{"compound": "orthorhombic Ca2CuAg", "space_group": "Amm2, no. 38", "method": "r2SCAN meta-GGA", "ΔE_f [eV/atom]": -0.19}
{"compound": "ScCrTeO6", "space_group": "P-31c", "method": "HSE06 hybrid DFT", "ΔE_f [eV/atom]": -2.16}
{"compound": "hexagonal ScAuGe", "space_group": "P63mc, no. 186", "method": "r2SCAN meta-GGA", "ΔE_f [eV/atom]": -0.79}
{"compound": "monoclinic ZnRu15C64O64", "space_group": "C2/m, no. 12", "method": "r²SCAN+rVV10", "ΔE_f [eV/atom]": -0.67}